First-principles data

MnCoAlSi [F-43m], (110) surface, 7.9 Å thick | DFT (PBE) (remark: doubtful) | vacuum work function: 4.77 eV